First-principles data

NbSeSBr₂ (C2/m), ultrathin sheet, 2 layers / HSE06@PBE / IP 5.77 eV
ordered InP$_{0.8}$Sb$_{0.2}$ (Cm, monoclinic), neutral indium interstitial, 30-atom supercell, referenced to the pure elements / DFT (PBE) / defect formation enthalpy ΔH$_{f}$ 2.18 eV
TiMoSe$_{4}$ (P$\bar{6}$m2, hexagonal), aluminum-on-molybdenum substitution, 1-in-4 replacement / r2SCAN+D3(BJ) / lattice parameter a 3.430 Å / unit-cell parameter c 12.76 Å / doped-site bond distance d$_{avg}$, averaged over the 6 nearest neighbours 2.567 Å / change in cell volume per atom 1.976 %
ScAu$_{3}$ (P6$_{3}$/mmc, hexagonal), neutral gold interstitial, 24-atom simulation cell, Sc-rich chemical potentials / SevenNet-l3i5 (machine-learned potential) / defect formation enthalpy ΔH$_{f}$ 2.89 eV
defect stannite zinc thiogallate, (101) face, slab thickness = 18.6 Å / HSE06@PBE / calculated minimum vertical band gap 3.010 eV
ordered HgSe$_{0.5}$Te$_{0.5}$ (P3m1, trigonal), (11$\bar{2}$0) face, slab thickness = 6.9 Å / DFT (PBE) / mean nearest-neighbor separation 2.702 Å / slab thickness between the outermost nuclei 5.061 Å / smallest interatomic separation 2.634 Å
2H-molybdenum disulphide, neutral vacancy on the molybdenum sublattice, 24-atom simulation cell, S-rich chemical potentials / r2SCAN+rVV10 (remark: doubtful: it includes the strain energy of another functional's geometry) / defect formation enthalpy ΔH$_{f}$ 3.94 eV
ordered SnSe$_{1.75}$S$_{0.25}$ (R3m, rhombohedral) / HSE06@PBE (remark: doubtful: the cells may differ in a second way, such as a distortion that only some of them made, so their differences needn't come from the stated change) / calculated VBM–CBM gap 0.96 eV